Computed values

Within HISS, an interstitial O atom near the interface of an Al2O3 layer on Si(001) (7.7 Å into the Si from interface 2, the lower (001) face of Si against Al2O3, bonded to 2 Si at charge 0) (remark: one site in one model; shallow levels aren't counted) is found to have a stable charge state throughout the Si band gap of 0.00 e.

a regular Hf atom (as a self-trapping site) near the interface of HfO2/SiO2 on Si(001) (model 2) (5.0 Å deep in amorphous HfO2 from its first interface with SiO2, interface 2, site bonded to 6 O) was studied in DFT (r2SCAN) (remark: one site in one model; shallow levels aren't counted), where its stable charge state throughout the Si band gap equals 0.00 e.

Within HISS, an O vacancy with added 2 F near the interface of SiO2 on Si(001) (model 2) (within non-crystalline SiO2, 1.4 Å from interface no. 1) (remark: one site in one model; shallow levels aren't counted) is found to have a stable charge state throughout the Si band gap of 0.00 e.